We ran r²SCAN on amorphous Ta64La31Hf5 oxide (remark: a learned potential made the glass) and found that its static k value is 21.0.
We ran r²SCAN on amorphous Al-Si-Ca-O (cation ratio Al:Si:Ca = 51:29:20) (remark: a learned potential made the glass) and found that its static k value is 7.75.
When amorphous Al-Nb-O (cation ratio Al:Nb = 77:23) is calculated with r²SCAN (remark: a learned potential made the glass), the static k value is 11.3.
When amorphous Si-B-Y-O (cation ratio Si:B:Y = 51:36:13) is calculated with r²SCAN (remark: a learned potential made the glass), the static k value is 4.89.